Simulation summary

## Mo3Ru3H5 (P3m1)
r2SCAN results
bulk modulus: 292 GPa

## Ru₃ScC (Pm-3m, #221)
r2SCAN results
bulk modulus: 253 GPa

## V₅N₄ (I4/m, #87)
r2SCAN results
bulk modulus: 224 GPa

## Ta₄HfAs₄ (I4/m, #87)
r2SCAN results
bulk modulus: 126 GPa

## GaBeNi₂Ge (P3m1, #156)
r2SCAN results
bulk modulus: 153 GPa

## Fe₁₇Y₂C₃ (R-3m, #166)
r2SCAN results
bulk modulus: 155 GPa

## Os₃Cr₂O₁₀ (P4₂/mnm, #136)
r²SCAN+U results
bulk modulus: 247 GPa

## ULi₄O₅ (I4/m, #87)
r²SCAN+U results
bulk modulus: 87 GPa

## InTlCs₂Te₄ (I-42m, #121)
r²SCAN+rVV10 results
bulk modulus: 19 GPa

## ordered NaI₀.₂₅Cl₀.₇₅ (P6₃/mmc, #194)
PBE results
bulk modulus: 16 GPa

## HgAg₂O₂ (C2/c, #15)
r²SCAN+rVV10 results
bulk modulus: 55 GPa

## ThPrAsSe (R3m, #160)
r²SCAN+rVV10 results
bulk modulus: 87 GPa

## RbK3Pt2C4 (P63mc)
r2SCAN results
bulk modulus: 43 GPa

## Ga₂Te₃ (Cc, #9)
r2SCAN results
bulk modulus: 27 GPa

## U₃RaRb₄O₁₂ (Amm2, #38), ISPIN = 1
r²SCAN+rVV10 results
bulk modulus: 72 GPa

## Fe₃Th₇ (P6₃mc, #186)
r2SCAN results
bulk modulus: 60 GPa